Calculated properties

Task: estimate the PET-MAD-S 1.6 (machine-learned potential) result for delta-titanium hydride in Fm-3m (uniaxially strained by +2% along [110], zero transverse strain).
Answer: lowest ω_opt(Γ) (< 0 if imaginary) 1098 cm^-1

Task: estimate the r2SCAN meta-GGA result for potassium bifluoride (KHF2) in P6_3/mmc (with the lattice vectors of TlHF2).
Answer: Hill-averaged shear modulus G_H 6.55 GPa, Young's modulus (Voigt–Reuss–Hill average) 16.42 GPa, elastic stiffness constant C11 19.00 GPa, elastic stiffness constant C12 4.96 GPa and elastic stiffness constant C13 5.68 GPa

Q: What does HSE06 hybrid DFT give for CuGaSr in P6_3/mmc?
A: The bulk modulus is 40 GPa.

Task: estimate the r2SCAN+D3(BJ) result for C3H9ClPb in P2_1/m.
Answer: effective mass of electrons 0.71 m_0

Q: What does HLE17 give for neon (Ne) in Fm-3m (remark: doubtful: the result may owe much to the strain of another method's geometry)?
A: The effective mass of electrons is 0.83 m_0.
When Ne (solid, Fm-3m) is measured, the electron mass is 0.5 m_e (from Wannier series of CH3I impurity, impurity exciton spectra).

Task: estimate the PET-OMat-S (machine-learned potential) result for manganese aluminum (MnAl) in P4/mmm (under uniaxial strain of +1.5% in the [110] direction).
Answer: energy difference ΔE with respect to the unstrained lattice 1.420 meV per atom and σ_uniaxial (tensile > 0) 2.071 GPa

Q: What does r2SCAN+D3(BJ) give for 3R-tantalum disulfide (under uniaxial strain of -0.5% in the [1-100] direction)?
A: The a is 3.310 Å, the c lattice constant is 18.31 Å, the D_calc is 7.002 g/cm³, the mean distance to the closest neighbouring atom is 2.462 Å, the shortest S nearest-neighbour distance is 2.461 Å and the longest S bond length in the first coordination shell is 2.468 Å.
In the lab, unstrained TaS2 (3R, R3m) shows a = 3.32, c = 17.9 Å. In the lab, unstrained TaS2 (hexagonal) shows a density of 6.86 g/cm³ (298 K).

Task: estimate the HSE06+D3 result for C22Cl14 in C2/m (remark: doubtful: it relaxed to a cell whose proportions differ from the given one's by over 8%).
Answer: mean atomic volume 19 Å3/atom

Task: estimate the vdW-DF3-opt1 result for Br6PdSr in R-3.
Answer: calculated minimum direct band gap 0.933 eV

Task: estimate the DFT (PBEsol) result for Co2MnPdPt2 in P4mm.
Answer: mean atomic volume 13 Å3/atom

Q: What does HSE06+D3(BJ) give for C3H6S in P2_1/c?
A: The calculated energy band gap is 3.0 eV.

Task: estimate the GFN1-xTB (tight binding) result for C5Si6Sn in P3m1 (P = 0.5 GPa).
Answer: density of states N(E) averaged over approximately E_F ± 0.4 eV 0.269 states/eV per atom

Q: What does HSE06 hybrid DFT give for germanium (Ge) in P4_32_12 (+1.5% (100) biaxial strain)?
A: The calculated energy band gap is 0.9 eV.

Q: What does BEEF-vdW give for AsSc4Se3 in I4/mmm?
A: The formation energy per atom is -1.5 eV atom⁻¹.

Q: What does r2SCAN+rVV10 give for MnPt3Se8 in C2/m?
A: The mean atomic volume is 21 Å3/atom.

Task: estimate the TASK result for ZnWO4 in P2/c (+2% uniaxial strain along [001]).
Answer: calculated energy band gap 3.8 eV

Task: estimate the DFT (PBEsol) result for Mo5Ru4W in P4/mmm.
Answer: formation energy per atom 0.3 eV atom⁻¹

Q: What does r2SCAN meta-GGA give for Ir7RhNi2 in P3m1 (+3% uniaxial strain along [0001])?
A: The mean transverse strain ε_trans is -0.815 %.

Task: estimate the DFT (PBEsol) result for Co7Pt in P-6m2.
Answer: density of states N(E) averaged over approximately E_F ± 0.2 eV 0.836 states/eV per atom, spin polarisation in the vicinity of the Fermi level -60.15 % and maximum local spin moment 1.675 Bohr magnetons

Task: estimate the PET-OMat-S+D3(BJ) (machine-learned potential) result for AlGeO6Ta in P4_2nm (under uniaxial strain of +1% in the [001] direction).
Answer: mean atomic volume 10 Å3/atom

Task: estimate the r2SCAN meta-GGA result for Al3As3Ga4N4 in R3m.
Answer: mean atomic volume 16 Å3/atom

Q: What does DFT (PBEsol) give for Ag3HfNaS4 in Ima2?
A: The formation energy per atom is -0.7 eV atom⁻¹.

Q: What does DD-r2SCANH give for Bi2FePdTi2 in I-42d (P = 2.5 GPa)?
A: The calculated energy band gap is 0.9 eV.

Task: estimate the r2SCAN+D3(BJ) result for Mo2ReS8V in Imm2.
Answer: mean atomic volume 18 Å3/atom